Computed values

## InGaZnO$_{4}$ (amorphous, low density, 4.75 g/cm³), Zn atom (bonded to 3 O; to 4 O without the defect; 2.94 Å from the defect) at interstitial H (charge +1; as a hydroxyl; nearest metals Ga at 2.4 Å, In at 2.7 Å, Zn at 2.9 Å, In at 2.9 Å and Zn at 3.2 Å)
HSE06 on r²SCAN geometries results
remark: such values missed their lab check; a learned potential made the glass
quadrupole coupling C_Q of ⁶⁷Zn: 49.1 MHz